When Heusler MnNi2Sb [Fm-3m] (+2% uniaxial strain along [001]) is calculated with r²SCAN, the mean density of states in a window of roughly ±0.2 eV centred on E_F is 0.477 states/eV per atom, the average electron speed at the Fermi level is 4.934 10⁵ m/s, the spin polarisation of the electronic states near the Fermi level is -14.84 % and the largest single-site spin moment (m_max) is 3.847 Bohr magnetons.
When Ga2B3NAs4 [R3m] (on the lattice of Ga2B3NP4) is calculated with GGA-PBEsol, the mean density of states in a window of roughly ±0.2 eV centred on E_F is 0.174 states/eV per atom.
We ran HSE on L10 VRh (under +3.38% shear between [110] and [001]) and found that its mean density of states in a window of roughly ±0.2 eV centred on E_F is 0.772 states/eV per atom, its average electron speed at the Fermi level is 5.972 10⁵ m/s, its E_strain is 6.267 meV/atom and its σ_shear is 4.267 GPa.
We ran GGA-PBEsol on K2VCl5Br [I4mm, no. 107] (fixed Tl2VCl5Br cell) and found that its mean density of states in a window of roughly ±0.2 eV centred on E_F is 0.681 states/eV per atom, its spin polarisation of the electronic states near the Fermi level is 100 % and its largest single-site spin moment (m_max) is 1.000 Bohr magnetons.
When CdGe2 [R-3m, no. 166] is calculated with GGA-PBEsol, the mean density of states in a window of roughly ±0.2 eV centred on E_F is 0.343 states/eV per atom, the average electron speed at the Fermi level is 9.764 10⁵ m/s, the polycrystalline shear modulus in the Voigt-Reuss-Hill approximation is 17.70 GPa, the E_VRH is 47.93 GPa, the C11 is 86.23 GPa and the C12 is 33.02 GPa.
We ran r²SCAN on HfZr7 [Immm] and found that its mean density of states in a window of roughly ±0.2 eV centred on E_F is 0.973 states/eV per atom.
We ran DFT-LDA on HfTiCu3 [P4mm, no. 99] and found that its mean density of states in a window of roughly ±0.2 eV centred on E_F is 0.540 states/eV per atom, its spin polarisation of the electronic states near the Fermi level is 0.86 % and its largest single-site spin moment (m_max) is 0.237 Bohr magnetons.
When NbWSe4 [Pm, no. 6] is calculated with rVV10, the mean density of states in a window of roughly ±0.2 eV centred on E_F is 0.527 states/eV per atom, the polycrystalline shear modulus in the Voigt-Reuss-Hill approximation is 28.82 GPa, the E_VRH is 72.33 GPa and the polycrystalline Poisson's ratio ν (Hill average) is 0.255.
When Pt3Cu4Sn [C2/m, no. 12] is calculated with HSE, the mean density of states in a window of roughly ±0.2 eV centred on E_F is 0.228 states/eV per atom.
When indium bismuthide [P4/mmm, no. 123] (under an applied pressure of 1 GPa) is calculated with TASK, the mean density of states in a window of roughly ±0.2 eV centred on E_F is 0.492 states/eV per atom.
When CrPd2PtNi4 [P4/mmm, no. 123] is calculated with AM05+SOC (remark: not the ground state), the mean density of states in a window of roughly ±0.2 eV centred on E_F is 1.520 states/eV per atom, the largest single-site spin moment (m_max) is 2.041 Bohr magnetons and the maximum magnitude of the site-projected orbital moment is 0.023 Bohr magnetons.
When Sr2Fe4GeP3 [Amm2, no. 38] (under +1.5% shear between [100] and [010]) is calculated with GGA-PBEsol, the mean density of states in a window of roughly ±0.2 eV centred on E_F is 0.534 states/eV per atom, the E_strain is 0.925 meV/atom and the σ_shear is 1.238 GPa.
When WFe2Pt [I-4m2, no. 119] is calculated with DFT-LDA, the mean density of states in a window of roughly ±0.2 eV centred on E_F is 0.966 states/eV per atom, the average electron speed at the Fermi level is 3.011 10⁵ m/s, the spin polarisation of the electronic states near the Fermi level is -10.66 %, the largest single-site spin moment (m_max) is 1.650 Bohr magnetons, the magnetocrystalline anisotropy energy (MAE, easy axis positive) is 0.178 meV/atom and the magnetocrystalline anisotropy energy density (positive for an easy axis) is 2.281 MJ/m³.
We ran GGA-PBEsol on RuNi3Co2 [P3m1, no. 156] and found that its mean density of states in a window of roughly ±0.2 eV centred on E_F is 1.467 states/eV per atom, its spin polarisation of the electronic states near the Fermi level is -46.56 %, its largest single-site spin moment (m_max) is 1.657 Bohr magnetons, its magnetocrystalline anisotropy energy (MAE, easy axis positive) is 0.002 meV/atom, its magnetocrystalline anisotropy energy density (positive for an easy axis) is 0.032 MJ/m³ and its local orbital moment on the most magnetic species is 0.072 Bohr magnetons.
We ran GGA-PBEsol on InGa4P2N2Sb [Cm, no. 8] (under an applied pressure of 7.5 GPa) and found that its mean density of states in a window of roughly ±0.2 eV centred on E_F is 0.080 states/eV per atom.
We ran r²SCAN on Y2CoTiO6 [R-3, no. 148] and found that its mean density of states in a window of roughly ±0.2 eV centred on E_F is 0.497 states/eV per atom, its spin polarisation of the electronic states near the Fermi level is -100 % and its largest single-site spin moment (m_max) is 2.552 Bohr magnetons.
When GdNiBi2 [P4/nmm] is calculated with r²SCAN, the mean density of states in a window of roughly ±0.2 eV centred on E_F is 0.602 states/eV per atom, the spin polarisation of the electronic states near the Fermi level is -9.53 % and the largest single-site spin moment (m_max) is 6.813 Bohr magnetons.
We ran TPSS on WInO4 [Cmmm] (+2% uniaxial strain along [010]) and found that its mean density of states in a window of roughly ±0.2 eV centred on E_F is 0.212 states/eV per atom.
When IrGe [Pnma, no. 62] (under an applied pressure of 6 GPa) is calculated with rSCAN, the mean density of states in a window of roughly ±0.2 eV centred on E_F is 0.487 states/eV per atom.
We ran GGA-PBEsol on AcRuCoO6 [P312, no. 149] and found that its mean density of states in a window of roughly ±0.2 eV centred on E_F is 0.499 states/eV per atom, its spin polarisation of the electronic states near the Fermi level is 62.20 % and its largest single-site spin moment (m_max) is 1.245 Bohr magnetons.
We ran HSEsol+SOC on rock salt gallium(III) phosphide [Fm-3m, no. 225] and found that its mean density of states in a window of roughly ±0.2 eV centred on E_F is 0.450 states/eV per atom and its average electron speed at the Fermi level is 8.888 10⁵ m/s.
When Nb5Se4 [I4/m] (+2.25% shear strain between [001] and [100]) is calculated with r²SCAN, the mean density of states in a window of roughly ±0.2 eV centred on E_F is 0.517 states/eV per atom, the E_strain is 2.271 meV/atom and the σ_shear is 1.692 GPa.
When Zr3Sb4 [I4/mmm, no. 139] is calculated with r²SCAN, the mean density of states in a window of roughly ±0.2 eV centred on E_F is 0.441 states/eV per atom.
When Ta2MoSe4Te2 [P3m1, no. 156] ((0001) in-plane biaxial strain of +1.5%) is calculated with HSE12s+SOC, the mean density of states in a window of roughly ±0.2 eV centred on E_F is 0.411 states/eV per atom.
We ran vdW-DF2 on Hf3Te2 [I4/mmm] (+2.25% uniaxial strain along [100]) and found that its mean density of states in a window of roughly ±0.2 eV centred on E_F is 0.640 states/eV per atom, its E_strain is 3.503 meV/atom and its uniaxial stress (+ tensile, − compressive) is 1.746 GPa.
When VSnPtS6 [Cm, no. 8] is calculated with OFR2, the mean density of states in a window of roughly ±0.2 eV centred on E_F is 0.268 states/eV per atom, the spin polarisation of the electronic states near the Fermi level is 78.59 % and the largest single-site spin moment (m_max) is 1.112 Bohr magnetons.
We ran r²SCAN on WSnS3Se [Pm] and found that its mean density of states in a window of roughly ±0.2 eV centred on E_F is 0.230 states/eV per atom.
When Nb2WCo4Ag [Pmmm, no. 47] (fixed Nb2WCo4Ni cell) is calculated with TM, the mean density of states in a window of roughly ±0.2 eV centred on E_F is 0.838 states/eV per atom.
We ran AM05 on Cu5Al2 [I4/mmm, no. 139] (under an applied pressure of 2.5 GPa) and found that its mean density of states in a window of roughly ±0.2 eV centred on E_F is 0.259 states/eV per atom.
When Co4CuAl5 [P4/mmm, no. 123] is calculated with HSE, the mean density of states in a window of roughly ±0.2 eV centred on E_F is 0.223 states/eV per atom.
We ran SCAN+rVV10 on TiSnTaSe6 [P3m1, no. 156] and found that its mean density of states in a window of roughly ±0.2 eV centred on E_F is 0.318 states/eV per atom.
When NiAuAg3In [P-6m2] is calculated with HSE, the mean density of states in a window of roughly ±0.2 eV centred on E_F is 0.280 states/eV per atom.